Simulation summary

[HSE06] 4H-silicon carbide, C–B defect pair (C_i–B_Si), 4H polytype, charge 0, spin 1/2, on the hexagonal site of Si, about Cs symmetry, nucleus: C with 1 C at 1.52 Å and 3 Si at 1.84 to 1.94 Å, 1.52 Å from the atom with the most spin: smallest-magnitude principal value of the ¹³C hyperfine tensor = -22.8 MHz, intermediate-magnitude principal value of the ¹³C hyperfine tensor = -23.9 MHz, largest-magnitude principal value of the ¹³C hyperfine tensor = -26.2 MHz, core-polarization contribution to the ¹³C isotropic hyperfine coupling constant = 2.55 MHz